Calculated properties

In2GaAl2BAs6 [P1], P1-type order, 60% pairs of dissimilar atoms
functional: PBEsol+D3(BJ)
remark: doubtful: it includes the strain energy of another functional's geometry
total energy with respect to the Cm configuration with 30% unlike-atom pairs: -1.029 meV per atom